Calculated properties

Sr2Au4Ga3Bi in P-4m2 / r2SCAN / σ_abs/V for a small spherical nanoparticle in water at λ = 400–700 nm 23 μm²/μm³ / σ_abs/V for a small spherical nanoparticle in water at λ = 700–1350 nm 5.0 μm²/μm³
CaRuAsF in P4/nmm, 99Ru Mössbauer spectrum / r2SCAN / chemical isomer shift of Ru relative to ruthenium metal -0.48 mm/s / Mössbauer quadrupole coupling of ruthenium 0.36 mm/s / EFG tensor eigenvalue Vzz for Ru 4.70 ×10²¹ V/m² / quadrupole asymmetry parameter for ruthenium 0.00